First-principles data

We ran N12 on Fe4ZnGa (C2/m) (spins parallel) and found that its N(E) within ~0.4 eV of EF is 0.563 states/eV per atom, its spin polarisation in the vicinity of the Fermi level is -4.27 % and its largest single-site spin moment (m_max) is 2.183 μB. When SnIr (Cmcm) is calculated with MS-B86bl, the N(E) within ~0.4 eV of EF is 0.436 states/eV per atom. When Pd8Mn (I4/mmm) (spin polarization neglected) is calculated with HSE06, the N(E) within ~0.4 eV of EF is 0.772 states/eV per atom and the ΔE vs. FM start is 4507 meV per Mn atom. When PbO2 (Pnma) (under biaxial strain of +1.5% in the (010) plane) is calculated with PBEsol (remark: doubtful: the average over energy may be far from the value at the Fermi level itself, and can even change the other way), the N(E) within ~0.4 eV of EF is 0.597 states/eV per atom. When Al2Mg3Co6Si (Immm) (pressure: 4.5 GPa) is calculated with PBEsol, the N(E) within ~0.4 eV of EF is 0.625 states/eV per atom. We ran r2SCAN on ordered IrNiCuAl0.5Ga2.5 (I4mm) (pressure: 8 GPa) and found that its N(E) within ~0.4 eV of EF is 0.267 states/eV per atom. We ran r2SCAN on AgAlMo8Nb4Ti2 (C2/m) (+1.6% strain along [100], no Poisson relaxation) and found that its N(E) within ~0.4 eV of EF is 0.961 states/eV per atom, its strain energy is 3.730 meV/atom and its uniaxial stress σ (positive in tension) is 4.609 GPa. We ran rev-vdW-DF2+SOC on Zr2FeIr (P4/mmm) (spins parallel) and found that its N(E) within ~0.4 eV of EF is 0.724 states/eV per atom, its largest single-site spin moment (m_max) is 1.075 μB and its largest single-atom μ_orb (magnitude) is 0.015 μB. We ran vdW-DF2 on AlW5Ti6 (Immm) (uniaxially strained by +3% along [100]) and found that its N(E) within ~0.4 eV of EF is 1.116 states/eV per atom. We ran PBEsol on Co2Ge (Pnma) (spin polarization neglected) and found that its N(E) within ~0.4 eV of EF is 1.140 states/eV per atom and its energy relative to the ferromagnetically initialized state is 6.04 meV per Co atom. We ran r2SCAN on CuAu2 (Fmmm) (I4mm ordered phase) and found that its N(E) within ~0.4 eV of EF is 0.272 states/eV per atom and its configurational energy (I4/mmm ordering taken as zero) is -0.062 meV/atom. We ran HSE06+D3(BJ) on ReMo4S9Te (Cm) (under biaxial strain of -1.6% in the (001) plane) and found that its N(E) within ~0.4 eV of EF is 0.273 states/eV per atom and its spin polarisation in the vicinity of the Fermi level is 6.95 %.